Calculated properties

gaseous WCl2Br3 (name: tribromodichlorotungsten) was studied in ωB97X-D3(BJ), where its ZPE equals 0.149 eV, its ω_min (harmonic) equals 34 1/cm and its highest normal-mode frequency (harmonic) equals 437 1/cm. Within rev-vdW-DF2//r²SCAN+rVV10, the reaction Ru(hfac)2* → Ru(hfac)2(g) at the added Ru atom (originally bonded to 3 Ru) on adatom-bearing Ru(0001) (periodic surface cell, 1.57 nm² in area) (remark: not checked against measurements) is found to have an E_des(etch product) of 4.85 eV. The etch step *ReO + *O → ReO2(g) (the Re is an adatom, and takes O from the terrace) on Re(0001) with 8.6 O per nm² on its terrace (1.05 nm² cell) was studied in transition-state theory on RPBE//r²SCAN+rVV10 (remark: not checked against measurements; the products lie above the transition state), where its log10 of the rate constant for crossing the barrier (in s⁻¹) at 25 °C equals -2.4, its log10 of the rate constant for crossing the barrier (in s⁻¹) at 250 °C equals 4.0 and its log10 of the rate constant for crossing the barrier (in s⁻¹) at 600 °C equals 7.4. Within ωB97X-D3(BJ), the gas-phase reaction Ru(C2H5)Cp(CO) + Si(OH)(NH2)3 → RuH(OSi(NH2)3)(C2H5)Cp(CO) (second reactant: a molecular model of a silanol on nitride; surface modeled: silicon nitride) is found to have a Hirshfeld atomic charge on ruthenium in reactant 1 of 0.29 e, a R_H–O (reacting bond in reactant 2) of 0.96 Å and a second-reactant Mayer bond order for the H–O bond that undergoes reaction of 0.94. The reaction O-H* + Mo(NtBu)2(NMe2)2 → O-Mo(NtBu)2(NMe2)* + HNMe2 (Mo(NtBu)2(NMe2)2 = bis(tert-butylimido)bis(dimethylamido)molybdenum) at a full inhibitor layer of bis(dimethylamino)dimethylsilane (bound by SiMe2(NMe2)2 + H* → SiC4H12N* + C2H7N; 2.1 per nm²) on amorphous SiO2 with 4.1 OH/nm² (A = 1.45 nm², P = 10 Pa) was studied in transition-state theory on r²SCAN+rVV10 (remark: not checked against measurements; from a constrained structure, not a true saddle; one patch of a glass that a learned potential made; the slab has a lower form; with estimated vibrations), where its Arrhenius activation energy of the reaction from the adsorbed state at 250 °C equals 0.79 eV, its log10 of the pre-exponential factor for the reaction from the adsorbed state in s⁻¹ at 250 °C equals 7.8, its log10(k/s⁻¹) from the adsorbed state at 250 °C equals 0.2, its common logarithm of the rate coefficient for the reverse process (per second) at 250 °C equals 7.9 and its log10 of the reactive sticking coefficient at 250 °C equals -13.0. antipolar orthorhombic (Pbca) ZrO2 doped with 6.25 cat.% Ge (Zr30Ge2O64 SQS supercell, one configuration, matched to the polar phase's (111) plane at 0% biaxial strain, own lowest-energy orientation) was studied in DFT-PBEsol (remark: not checked against measurements), where its ΔE vs. polar Pca21 film equals 17.0 meV per formula unit. Within ωB97M-V//ωB97X-D3(BJ), the reaction Ti(SiCl3)Cl3⁺(g, rearranged) → Ti(SiCl3)Cl2⁺(g) + Cl(g) (remark: not checked against measurements; a ground state's spin is unsure) is found to have an energy change on dissociation at 0 K of 4.23 eV. A Zn atom (neighbours O at 1.93, 1.99, 2.00 and 2.24 Å; H at 1.70 Å; nearest metal Zn at 2.78 Å; 1.7 Å from the defect) at interstitial H (charge 0; as H on metal; nearest metals Zn at 1.7 Å, Zn at 1.7 Å, Zn at 2.6 Å, Zn at 3.3 Å and Ga at 3.4 Å) in amorphous In-Ga-Zn oxide (In:Ga:Zn = 1:3:6) was studied in LAK on r²SCAN geometries (remark: a learned potential made the glass; the structure isn't a minimum in HSE06; the isotropic part lacks core polarization; this form is never the stable one in HSE06), where its isotropic ⁶⁷Zn hyperfine coupling constant equals -52.4 MHz, its smallest-magnitude ⁶⁷Zn A-tensor principal component equals -40.8 MHz, its principal ⁶⁷Zn HFCC (middle in magnitude) equals -47.0 MHz and its ⁶⁷Zn hyperfine tensor eigenvalue of greatest magnitude equals -69.5 MHz. a Si dangling bond (backed by three C) near the interface of Al2O3 on 4H-SiC(0001) (0.9 Å into the 4H-SiC from interface 1, the Si face, (0001), of 4H-SiC against Al2O3, total charge 0, reaction: Si• + H2 → Si-H + H) was studied in r²SCAN+rVV10 (remark: one path at one site in one model; the end was held apart, and is no minimum; a doubtful saddle; no saddle lies above both ends; the H2 is bound to the site; the same calculation in HSE06 missed its lab check), where its Ea,rev equals 0.00 eV. Al incorporated on the Ga sublattice in alpha-gallium oxide (at the chemical-potential limit giving the lowest formation energy, Δμ(Al) = -3.27 eV, Δμ(Ga) = -0.17 eV (elemental references)) was studied in r²SCAN with HSE06 band edges + a polaron self-interaction correction (remark: not checked against measurements), where its defect formation energy of the +1 charge state for EF at the valence band edge equals -0.64 eV. Within r²SCAN on r²SCAN+rVV10 geometries, a freestanding (001)-oriented HfO2 thin film 12 cation layers thick, cut from the ferroelectric orthorhombic Pca2_1 phase (Ps along c, 1 × (OH⁻ on the + face, H⁺ on the − face) adsorbed per cell of area 26 Å²) (remark: not checked against measurements; sensitive to the arrangement of H) is found to have a vacuum level difference between the polar faces (positive minus negative) of 0.63 eV. Within rev-vdW-DF2//PBE0-D3(BJ), the gas-phase reaction Al(CH3CH(CH2)CH3)2(N(CH3)2) → Al(CH3CH(CH2)CH3)(N(CH3)2)(CH3) + CH3CHCH2 (remark: not checked against measurements) is found to have a molar enthalpy of reaction at 298 K of 73.8 kJ mol⁻¹. Within PBEsol on r²SCAN geometries, the γ-line for a rigid shift of 1/2[1-10] on the (111) plane of SiC (silicon carbide) (space group #216) (shuffle-type slip, 2×10²⁰ h⁺/cm³ of free carriers) (remark: not checked against measurements) is found to have an unstable stacking fault energy γ_usf with in-plane relaxation also allowed of 3326 mJ/m². Within r²SCAN with HSE06 band edges, interstitial Ru in diamond cubic Si (space group Fd-3m) (with the pure elements as reservoirs) (remark: a lower state may be missing; not checked against measurements) is found to have a formation energy (EF = Eg/2) of 1.55 eV and a favored charge state for the Fermi level at the gap center of 0.00 e. Within r²SCAN+rVV10, RuCp2 adsorbed on bare TiN(111), ending in Ti (not dissociated, surface concentration 1.08E14 cm-2) (remark: partly dissociated, with a bond stretched by over 18%; may include a change of the slab's magnetic state; the slab's magnetism is unchecked; the slab's magnetism is probably much exaggerated; at best metastable, as a reacted form is lower in r2SCAN+rVV10) is found to have a substrate deformation energy E_def,sub of 0.43 eV, an adsorbate deformation energy of 8.19 eV, an interaction energy of adsorbate and substrate frozen in their adsorbed geometries of -12.94 eV and a nonlocal dispersion contribution to the adsorption energy of -1.00 eV. the polar dissociation of an isolated WCl5(C2H4) molecule to WCl5⁻ and C2H4⁺ by electron impact was studied in r²SCAN-D4//ωB97X-D3(BJ) (remark: not checked against measurements), where its thermodynamic threshold (T = 0 K) equals 7.38 eV. interstitial H at the tetragonal MoSi2(110)/Si-terminated 3C-SiC(111) coincidence interface (one impurity atom per 0.71 nm², near-coincidence match of 4:9 surface cells, in-plane rotation 0.1°, misfit accommodated by straining SiC -2% and -2.3%) was studied in DFT-r2SCAN (remark: not checked against measurements; an idealized interface, with no sites tried inside the SiC; includes a transfer of charge that parted faces wouldn't have), where its surface segregation energy of an interstitial solute from bulk MoSi2 onto the SiC fracture surface (< 0 when bound) equals -2.83 eV. H_i point defect near the interface of a-Al2O3 on a-In3GaZn2O8 (0.5 Å into the amorphous Al2O3 from interface 2, bonded to 1 O in charge +1 and to 1 In + 1 Zn in charge -1, EF at the VBM of amorphous In3GaZn2O8, vs. H2 molecules) was studied in HISS (remark: one site in one model; its depth differs with its charge; not checked against measurements), where its formation energy, charge state +1 equals -3.75 eV. The reaction Si-CH3 + CH3OH → Si-OCH3 + CH4 of one molecule with one Si-CH3 bond in hydrogenated amorphous silicon carbonitride (a-SiCN:H, 39 at.% H, Si36N22C28H54 cell) (scissile bond of 1.87 Å chosen to give a low-energy transition structure, attacked Si center bearing 2 N and 2 C, departing C bearing 3 H and 1 Si, angled 109°, 110° and 114° from that bond) was studied in PBE0-D3(BJ) on r²SCAN+rVV10 geometries (remark: barely checked against measurements; the glass is a bond-switching model; probably about 0.2 eV too low, to judge by coupled cluster on molecules), where its energy of the transition state with respect to the separated reactants (free molecule and glass) equals 1.35 eV and its ΔE‡ relative to the molecule's lowest minimum beside the bond equals 1.74 eV. Lu2Pd2In (space group #127) (after r2SCAN structural relaxation) was studied in DFT-PBEsol, where its average carrier speed at the Fermi level equals 5.33 ×10⁵ m/s. a 2-atom Ta cluster on the bare (001) surface of tetragonal, β-Mo2N-type W2N (lowest-energy isomer identified, without surface reaction) was studied in RPBE (remark: the same calculation in r2SCAN+rVV10 missed its lab check; rests on an intact structure that is metastable against reacting with the surface; the surface is metastable, as it has a lower form), where its Eb/n relative to isolated adatoms (positive = attractive) equals 0.18 eV, its E_detach (one atom to an isolated adatom) equals 0.37 eV, its formation energy per atom relative to the bulk metal equals 1.51 eV and its Eb/n relative to isolated gas-phase atoms (positive = bound) equals 5.97 eV. acetic acid adsorbed on bare Ge(100), with buckled dimers (p(2×2)) (not dissociated, surface concentration 0.78E14 cm-2) was studied in HSE06-D3//r²SCAN+rVV10 (remark: the same calculation in r2SCAN+rVV10 missed its lab check), where its adsorption energy (negative if bound) equals -0.94 eV. bond cleavage in adsorbed MoI3 yielding MoI2* + I* on the Mo/Si termination of tetragonal MoSi2(110) was studied in harmonic transition-state theory on RPBE//rev-vdW-DF2 (remark: the saddle has no imaginary mode on a rigid slab), where its lg(k_fwd/s⁻¹) at 200 °C equals 6.3, its lg(k_fwd/s⁻¹) at 300 °C equals 7.4, its lg(k_fwd/s⁻¹) at 400 °C equals 8.1 and its common logarithm of the rate constant of the back reaction in s⁻¹ per site, at 300 °C and unit coverages equals 9.1. Within ωB97X-D3(BJ), the gas-phase abstraction Pt(MeCp)(CH3)3 + Cl → Pt(cyclo[C(CH2)CHCHCHCH])(CH3)3 + HCl is found to have a 298 K reaction entropy at 1 bar of 17.6 J/(mol K) and a change in zero-point energy on reaction of -17.6 kJ mol⁻¹.